Calculations on Sr3Cu2O5 [Immm] with HSE yield a highest vibration at Γ, without the longitudinal shift, in HSE06 of 562 cm⁻¹, a scattering efficiency of the strongest Raman line above 50 cm⁻¹ in HSE06 of 254.1 10⁻⁹ per cm and steradian, a scattering efficiency of all the Raman lines above 50 cm⁻¹, longitudinal ones aside, in HSE06 of 436.5 10⁻⁹ per cm and steradian, a share of the strongest Raman line in the spectrum's area, in HSE06 of 58 % and a frequency of the strongest Raman line in HSE06 of 522 cm⁻¹.
Calculations on orthorhombic I₃NaSn [Cmc2₁, orthorhombic] with HSE06+D3 yield a highest vibration at Γ, without the longitudinal shift, in HSE06 of 174 cm⁻¹, a share of the strongest infrared line in the strength of all, in HSE06 of 21 %, a strength of the strongest infrared line in HSE06 of 133 km/mol per formula unit and a strength per volume of all the infrared lines in HSE06 of 3.53 km/mol per Å³.
Calculations on triclinic BaCuO₄ [P1̄, triclinic] with HSE yield a highest vibration at Γ, without the longitudinal shift, in HSE06 of 1272 cm⁻¹, a strength of the strongest infrared line in HSE06 of 607 km/mol per formula unit, a strength per volume of all the infrared lines in HSE06 of 19.91 km/mol per Å³, a share of the strongest infrared line in the strength of all, in HSE06 of 33 % and a frequency of the strongest infrared line in HSE06 of 671 cm⁻¹.
Calculations on tetragonal AgCuGeTe₄Zn [I4̄, tetragonal] with HSE yield a highest vibration at Γ, without the longitudinal shift, in HSE06 of 231 cm⁻¹, a strength of the strongest infrared line in HSE06 of 233 km/mol per formula unit, a strength per volume of all the infrared lines in HSE06 of 3.56 km/mol per Å³ and a share of the strongest infrared line in the strength of all, in HSE06 of 28 %.